Simulation summary

Within r²SCAN+U+rVV10, CrMoCl6 [P-31m] is found to have a theoretical bandgap energy of 2.46 eV.
Within r²SCAN+rVV10, the Cs-Pt-Sn compound Cs4PtSn4 [P42/n, tetragonal] is found to have a theoretical bandgap energy of 0.68 eV.
the barium zinc germanide BaZnGe [P63/mmc, hexagonal] was studied in DFT (r2SCAN), where its theoretical bandgap energy equals 0.00 eV.
Within hybrid DFT (HSE06), ordered Hf1.5Zr1.5N4 [R-3m, rhombohedral] is found to have a theoretical bandgap energy of 1.74 eV.
Cu3SbSe4 [I-42m, tetragonal] was studied in hybrid DFT (HSE06), where its theoretical bandgap energy equals 0.00 eV. In the lab, it shows a band gap of 0.32 eV.
Within hybrid DFT (HSE06), the thallium aluminum telluride Tl3AlTe3 [P-1, triclinic] is found to have a theoretical bandgap energy of 1.55 eV.
S2O7I3Cl3 [P1, triclinic] was studied in hybrid DFT (HSE06), where its theoretical bandgap energy equals 3.05 eV.
Within HSEsol, MgCu2SiTe4 [I-4, tetragonal] is found to have a theoretical bandgap energy of 1.47 eV.
Within hybrid DFT (HSE06), Ta3TeI7 [P3m1] is found to have a theoretical bandgap energy of 1.14 eV.
Within hybrid DFT (HSE06), the cesium bismuth selenide CsBiSe2 [C2/c, monoclinic] is found to have a theoretical bandgap energy of 2.21 eV.
3R-WS2 [R3m, rhombohedral] was studied in r²SCAN+D4, where its theoretical bandgap energy equals 1.21 eV. As measured, it has an optical gap of 2.07 eV (3R).
Within hybrid DFT (HSE06), PdRb2Se3S3 [Pm, monoclinic] is found to have a theoretical bandgap energy of 1.76 eV.